a Ru2SrGe2B(001) slab (P4/mmm) was studied in r²SCAN, where its E_ads of H2O (r2SCAN) equals -0.83 eV, its E_ads of NH3 (r2SCAN) equals -0.69 eV and its r2SCAN adsorption energy difference (H2O minus NH3) equals -0.136 eV.

Zn3IrCa (Pnma) was studied in r²SCAN, where its calculated density equals 7.43 g cm⁻³, its energy above the convex hull of competing phases equals 66 meV per atom, its crystal binding energy relative to isolated atoms equals 3.05 eV per atom and its DOS(EF) equals 0.38 per eV per atom.

monoclinic CoGe (C2/m) (compare: structure) was studied in RPBE against the same structure relaxed again, where its RPBE energy relative to the lower-energy structure reported for its trial equals 4 meV per atom.

Cu2BaO2 (I41/amd) was studied in a search for surface states (r2SCAN), where its calculated in-gap extent of unoccupied surface states below the bulk CBM equals 0.23 eV, its calculated extension of filled surface states into the gap from the valence band edge equals 0.03 eV and its calculated energy range of the band gap covered by surface states equals 0.26 eV.

AlGaCu2S4 (I-4) was studied in an optimally tuned hybrid (PBE-based, with a spin-orbit correction), where its excess of the minimum direct energy gap over Eg as predicted by the optimally tuned hybrid equals 0.00 eV.

AlNi4Fe3 (I4/mmm) was studied in r²SCAN, where its elastic shear modulus equals 85 GPa and its Young's modulus (Y) equals 220 GPa.

Ge4AsTe5 (Immm) was studied in r2SCAN+rVV10, where its calculated density equals 6.45 g cm⁻³, its energy above the convex hull of competing phases equals 85 meV per atom, its crystal binding energy relative to isolated atoms equals 3.15 eV per atom and its DOS(EF) equals 0.32 per eV per atom.

The (112) surface of RuIr3 (I4/mmm) was studied in RPBE (remark: on (112), next to Ir and Ru), where its RPBE energy barrier for N2 dissociation from the molecularly adsorbed state equals 2.60 eV, its RPBE energy barrier for dissociative chemisorption of N2(g) equals 2.30 eV, its RPBE energy of N2 fragments coadsorbed on neighboring sites equals 0.38 eV and its RPBE transition-state energy for N2 dissociation equals 2.298 eV.

The (001) surface of Ca3AlAs3 (Pnma) was studied in r2SCAN+rVV10, where its surface energy γ equals 0.8 J/m2.

Within r²SCAN, ZrBa2O4 (Pbam) is found to have a formation enthalpy of -3.3 eV per atom.

Within r²SCAN, In2Rh2Th (Cmc21) is found to have a surface energy for the energetically favored orientation and termination of 0.97 J/m2 and a work function ϕ of the energetically favoured termination of the easiest-to-form crystal face of 3.90 eV.

Ta3CrSe6 (P6322) was studied in r²SCAN, where its B0 equals 72 GPa.

MgAl2B28 (P1) was studied in HSE, where its calculated E_gap equals 1.4 eV.

Within r²SCAN, RhIn24Si23O72 (C2) (remark: the magnetic order is undecided) is found to have a magnetic moment of 0.0 μB/atom.

NiThGe2 (Cmcm) was studied in r²SCAN, where its cell volume per atom equals 19 Å3/atom.

In experiments on Al2Au (Fm-3m), the density is 7.5 g/cm³ (C1). purple gold (Al2Au) was studied in r²SCAN, where its calculated density equals 7.70 g cm⁻³, its energy above the convex hull of competing phases equals -181 meV per atom, its crystal binding energy relative to isolated atoms equals 4.01 eV per atom and its DOS(EF) equals 0.29 per eV per atom.

Ti4NiBi2 (I4/mcm) was studied in r²SCAN, where its maximum on-site magnetic moment equals 0.47 Bohr magnetons, its volume magnetization μ0M equals 0.00 T, its magnitude of the spin polarisation of the Fermi-level density of states equals 0.00 % and its energy of the lowest non-ferromagnetic order relative to the ferromagnetic state equals -18 meV per magnetic atom.

Within r2SCAN+rVV10, WBaTeO5F2 (P21/c) is found to have a formation enthalpy of -2.6 eV per atom.

Y2Te4O11 (C2/c) was studied in an optimally tuned hybrid (PBE-based), where its tuned short-range exact-exchange admixture equals 23.4 % and its spread of the Wannier function used for tuning equals 0.97 Å².

Experiment gives SnNiZr (half-Heusler, F-43m) a shear modulus of 85 GPa (isotropic polycrystal, printed as c44, RUS) and a Young's modulus of 214 GPa (polycrystal, PECS sintered, RUS). Within r²SCAN, SnNiZr (P63mc) is found to have an elastic shear modulus of 73 GPa and a Young's modulus (Y) of 182 GPa.

Ba4Mo3O10 (I4/mmm) was studied in r²SCAN, where its maximum on-site magnetic moment equals 0.90 Bohr magnetons, its volume magnetization μ0M equals 0.00 T and its magnitude of the spin polarisation of the Fermi-level density of states equals 0.00 %.

a Ru2Mo(20-1) slab (C2/m) was studied in RPA, on RPBE's structures, where its CO adsorption energy (RPA) equals -1.50 eV.

Within r²SCAN, the (11-21) surface of V2Ru3Be (P-3m1) is found to have a surface energy γ of 3.3 J/m2.

Sc4Cs4AsP7S28 (P1) was studied in HSEsol, where its cell volume per atom equals 26 Å3/atom.

NbTi7C8 (Fm-3m) was studied in r²SCAN, where its degree of elongation of the equilibrium particle shape equals 1, its flatness of the Wulff construction equals 1, its average surface energy of the equilibrium crystal shape equals 1.727 J/m2 and its formation energy of a 5 nm nanoparticle equals -0.794 eV per atom.

an InPtLa(11-21) slab (P-62m) (slab: large) was studied in learned potential, on a structure that it relaxed and DFT didn't, where its machine-learning force field (MLFF) adsorption energy ΔE_ads of O at a geometry relaxed only with the MLFF equals -1.88 eV.

chalcopyrite MgSnAs2 (I-42d) was studied in HSE, where its calculated minimum vertical gap between the valence and conduction bands equals 1.30 eV and its calculated band-gap energy (incl. SOC) equals 1.21 eV.

Within r2SCAN+rVV10, Ga2Ag2TeSe3 (C2) is found to have a calculated density of 5.77 g cm⁻³, an energy above the convex hull of competing phases of 10 meV per atom and a crystal binding energy relative to isolated atoms of 3.31 eV per atom.

Within GGA-PBEsol, IrGe (Pnma) is found to have an elastic shear modulus of 65 GPa and a Young's modulus (Y) of 174 GPa.

Interstitial B in GaV3C2 (P63/mmc) was studied in r²SCAN (remark: with one C atom pushed out of its site), where its interstitial boron binding energy equals -2.16 eV and its volume change on inserting one B atom equals 8.4 Å³.

hexagonal antiperovskite Ba3NaN was studied in r2SCAN+rVV10, where its formation enthalpy equals -0.4 eV per atom.

Within r²SCAN, BiInSe3 (R3m) is found to have a formation enthalpy of -0.5 eV per atom.